Within r2SCAN+SOC, Heusler Fe2TiSn [Fm-3m] is found to have an orbital moments (spins along c, Fe) of 0.059 μB and an orbital moments (spins along a, Fe) of 0.058 μB. Within r2SCAN+SOC, Mn2PtAuSb2 [R3m] is found to have an orbital moments (spins along c, Au) of 0.023 μB and an orbital moments (spins along a, Au) of 0.023 μB. Within r2SCAN+SOC, CsFeMo2O8 [P-3, No. 147] is found to have an orbital moments (spins along [−0.09 −0.10 1], Fe) of 0.011 μB and an orbital moments (spins along [1 −0.08 0.01], Fe) of 0.011 μB. Sc2CrPd9 [P4/mmm, No. 123] was studied in r2SCAN+SOC, where its orbital moments (spins along c, Cr) equals 0.004 μB and its orbital moments (spins along a, Cr) equals -0.006 μB. Within r2SCAN+SOC, CoNiPd3 [P21/m, No. 11] is found to have an orbital moments (spins along [401], Co) of 0.095 μB and an orbital moments (spins along [401], Ni) of 0.083 μB. Within r2SCAN+SOC, LaMn2Si2B [P4/mmm, No. 123] is found to have an orbital moments (spins along c, La) of 0.004 μB, an orbital moments (spins along c, Mn) of 0.009 μB, an orbital moments (spins along c, B) of -0.003 μB, an orbital moments (spins along a, La) of -0.004 μB, an orbital moments (spins along a, Mn) of 0.013 μB and an orbital moments (spins along a, B) of -0.002 μB. Within r2SCAN+SOC, CrICl2 [C2/m] is found to have an orbital moments (spins along [304], Cr) of 0.011 μB, an orbital moments (spins along [304], I) of 0.024 μB and an orbital moments (spins along b, I) of 0.020 μB. V4MoFe [P4/mmm, No. 123] was studied in r2SCAN+SOC, where its orbital moments (spins along c, Fe) equals 0.037 μB and its orbital moments (spins along a, Fe) equals 0.038 μB. Within r2SCAN+SOC, CoPd2Se2 [Ibam, No. 72] is found to have an orbital moments (spins along [−0.10 0.24 1], Co) of 0.051 μB, an orbital moments (spins along [−0.10 0.24 1], Pd) of 0.003 μB, an orbital moments (spins along [0.04 −0.93 1], Co) of 0.040 μB and an orbital moments (spins along [0.04 −0.93 1], Pd) of 0.003 μB. Within r2SCAN+SOC, FeRuRh2Ir4 [P4/mmm] is found to have an orbital moments (spins along a, Ir) of 0.006 μB, an orbital moments (spins along b, Fe) of 0.100 μB and an orbital moments (spins along b, Ir) of -0.004 μB. Within r2SCAN+SOC, Pt2FeGa [P4/mmm, No. 123] is found to have an orbital moments (spins along c, Fe) of 0.057 μB and an orbital moments (spins along a, Fe) of 0.020 μB. Within r2SCAN+SOC, CoPt3 [R-3m, No. 166] is found to have an orbital moments (spins along a, Co) of 0.043 μB. Within r2SCAN+SOC, Mn3Pd2Au3 [P-62m] is found to have an orbital moments (spins along [0.91 1 0], Mn) of 0.007 μB and an orbital moments (spins along [4 −3 0], Mn) of 0.008 μB. Within r2SCAN+SOC, CrPtB [Cmcm, No. 63] is found to have an orbital moments (spins along b, Cr) of 0.013 μB, an orbital moments (spins along b, Pt) of 0.010 μB, an orbital moments (spins along a, Cr) of 0.032 μB and an orbital moments (spins along a, Pt) of 0.033 μB. Zr3Fe8Al [P3m1, No. 156] was studied in r2SCAN+SOC, where its orbital moments (spins along c, Al) equals -0.003 μB and its orbital moments (spins along a, Al) equals -0.003 μB. Within r2SCAN+SOC, L21 Fe2CrAl is found to have an orbital moments (spins along c, Fe) of 0.052 μB, an orbital moments (spins along c, Cr) of -0.011 μB, an orbital moments (spins along a, Fe) of 0.049 μB and an orbital moments (spins along a, Cr) of -0.009 μB.